DFT results

We ran r2SCAN meta-GGA on tetragonal Ca3Cu2F2O4 [I4/mmm, tetragonal] and found that its separation of the two highest valence bands in the VBM spin channel is 0.00 eV.
When monoclinic KHC3O2 [P21/c, monoclinic] is calculated with r2SCAN meta-GGA, the elastic constant C46 is 1.0 GPa.
We ran r2SCAN+U on monoclinic MoO9P3 [Cc, monoclinic] and found that its nearest-neighbour bond length d(P–O) is 1.48 angstrom and its nearest-neighbour bond length d(Mo–O) is 2.10 angstrom.
When monoclinic intermetallic Pd2Ag3Au2 [C2/m, monoclinic] is calculated with r2SCAN meta-GGA, the ωp is 5.93 eV, the RMS Fermi velocity is 8.62 ×10⁵ m/s, the resistivity–mean free path product (ρλ) is 13.0 ×10⁻¹⁶ Ω m², the lowest plasma frequency ωp is 5.18 eV, the maximum plasma energy ħω_p is 6.77 eV and the best-axis ρλ is 10.9 ×10⁻¹⁶ Ω m².
We ran r2SCAN meta-GGA on monoclinic As3GeS2Y6 [C2/m, monoclinic] and found that its nearest-neighbour bond length d(Y–S) is 2.84 angstrom, its nearest-neighbour bond length d(Y–As) is 2.85 angstrom and its nearest-neighbour bond length d(Y–Ge) is 2.85 angstrom.
We ran r2SCAN meta-GGA on rhombohedral Zr3Ru4Sb (zirconium ruthenium antimonide) [R-3m, rhombohedral] and found that its real part of the dielectric constant at a wavelength of 633 nm is 13 and its absorptive part ε2 of the complex permittivity for 633 nm light is 21.
We ran r2SCAN meta-GGA on orthorhombic Y2Cr3O12 (yttrium chromium oxide) [Fddd, orthorhombic] and found that its 4d orbital population per Y atom (occupied states) is 1.1, its occupied Y 4d band center relative to the valence band maximum is -2.95 eV, its 3d orbital population per Cr atom (occupied states) is 3.9, its occupied Cr 3d band center relative to the valence band maximum is -3.80 eV, its 2p orbital population per O atom (occupied states) is 4.7 and its occupied O 2p band center relative to the valence band maximum is -2.22 eV.
When Y6C2PS3 [C2/m] is calculated with r2SCAN meta-GGA, the elastic constant C46 is 16.1 GPa.
When monoclinic Sb2CNH3F14 [P21/m, monoclinic] is calculated with r2SCAN+rVV10, the mean Bader basin volume V_Bader of Sb is 8.3 Å³, the mean Bader basin volume V_Bader of C is 2.1 Å³, the mean Bader basin volume V_Bader of N is 11.2 Å³, the mean Bader basin volume V_Bader of H is 2.3 Å³ and the mean Bader basin volume V_Bader of F is 15.4 Å³.
We ran r2SCAN meta-GGA on monoclinic BBi2Pd8 [C2/m, monoclinic] and found that its volume per atom is 16.7 A^3/atom.
When cubic intermetallic LaRuGa3 [Pm-3m, cubic] is calculated with r2SCAN meta-GGA, the real part of the dielectric constant at a wavelength of 633 nm is 4.1 and the absorptive part ε2 of the complex permittivity for 633 nm light is 22.
We ran r2SCAN meta-GGA on Sr2UNpN6 [C2/m] and found that its volume per atom is 15.0 A^3/atom.
When monoclinic Ca3NpHf2N6 (calcium neptunium hafnium nitride) [C2/m, monoclinic] is calculated with r2SCAN meta-GGA, the calcium 3d density of states at the Fermi energy per eV per calcium atom is 0.072, the neptunium 6d density of states at the Fermi energy per eV per neptunium atom is 0.061, the neptunium 5f density of states at the Fermi energy per eV per neptunium atom is 0.48, the hafnium 5d density of states at the Fermi energy per eV per hafnium atom is 0.084 and the nitrogen 2p density of states at the Fermi energy per eV per nitrogen atom is 0.018.
When hexagonal intermetallic Co3Ni [P63/mmc, hexagonal] is calculated with r2SCAN meta-GGA, the computed bandgap is 0.00 eV.
We ran r2SCAN+rVV10 shifted to the HSE06 gap on K2AgPaSe4 [P2/m] and found that its refractive index for 589 nm light polarised parallel to the b-axis is 2.66, its n (λ = 589 nm, E nearly ⊥ ab) is 2.52 and its refractive index at 589 nm for light polarized at 8° to a is 3.55.
We ran r2SCAN meta-GGA on orthorhombic Hf2Cr4Ge5 (hafnium chromium germanide) [Ibam, orthorhombic] and found that its volume dependence of the magnetic moment, ∂ln m/∂ln V is 1.57 and its bulk modulus B is 97.0 GPa.
When rhombohedral ordered Ba2Ge0.5Si0.5 [R-3m, rhombohedral] is calculated with r2SCAN meta-GGA, the rate of change of the band gap with pressure is -37.7 meV/GPa, the computed volumetric deformation potential of the energy gap is 0.84 eV, the computed derivative of the smallest direct gap with respect to ln V is 0.84 eV and the bulk modulus B is 22.3 GPa.
When FrLi5(BO3)2 [C2/c] is calculated with r2SCAN shifted to the HSE06 gap, the photon energy at which the direct absorption coefficient reaches 1 μm⁻¹ is 5.96 eV, the computed blueshift of the absorption onset from the bandgap is 1.10 eV, the photon energy at which the direct absorption coefficient reaches 10 μm⁻¹ is 7.66 eV, the α at 589 nm (direct transitions only) is 0.00 per μm and the theoretical maximum power conversion efficiency of a 0.5 μm thick solar cell from direct absorption is 0.0 %.
We ran r2SCAN+rVV10 on tetragonal BaAg2Sb2 (barium silver antimonide) [P4/nmm, tetragonal] and found that its real part of the dielectric constant at a wavelength of 633 nm is 11 and its absorptive part ε2 of the complex permittivity for 633 nm light is 9.4.
When trigonal intermetallic MnCo3Ga2 [P-3m1, trigonal] is calculated with r2SCAN meta-GGA (remark: metallic, and in good metals electrons carry most of the heat), the bulk modulus divided by modulus of rigidity is 2.08, the longitudinal elastic wave velocity (vl) is 5.71 km/s, the sound velocity vT (shear mode) is 3.09 km/s, the mean acoustic wave velocity is 3.45 km/s, the Debye temperature TD is 454 K and the theoretical minimum κL is 1.3 W/(m K).
We ran r2SCAN meta-GGA on rhombohedral Y5Sc3Se8 (yttrium scandium selenide) [R-3m, rhombohedral] and found that its yttrium 4d density of states at the Fermi energy per eV per yttrium atom is 0.72, its scandium 3d density of states at the Fermi energy per eV per scandium atom is 1.23 and its selenium 4p density of states at the Fermi energy per eV per selenium atom is 0.071.
When tetragonal Rb2Ca2BiAs (rubidium calcium bismuth arsenide) [P4mm, tetragonal] is calculated with r2SCAN shifted to the HSE06 gap + spin-orbit coupling, the n∞ is 2.52, the ion-clamped dielectric constant is 6.36, the n at 589 nm is 3.12, the optical birefringence (λ → ∞) is 0.013, the birefringence (λ = 589 nm) is 0.149 and the photon energy at which the direct absorption coefficient reaches 1 μm⁻¹ is 1.58 eV.
When tetragonal In3SnSe4 (indium tin selenide) [I4/mmm, tetragonal] is calculated with r2SCAN+rVV10, the elastic constant C11 is 97.8 GPa, the elastic constant C12 is 39.7 GPa, the elastic constant C13 is 41.4 GPa, the elastic constant C33 is 89.9 GPa, the elastic constant C44 is 13.6 GPa and the elastic constant C66 is 14.7 GPa.
We ran r2SCAN + spin-orbit coupling on cubic NaBa2AmO6 (sodium barium americium oxide) [Fm-3m, cubic] and found that its spin splitting of the valence band is 0.00 meV, its valence-band spin-splitting coefficient α is 0.00 eV Å, its conduction-electron spin splitting is 0.00 meV and its SOC-induced spin-splitting parameter α (conduction band) is 0.00 eV Å.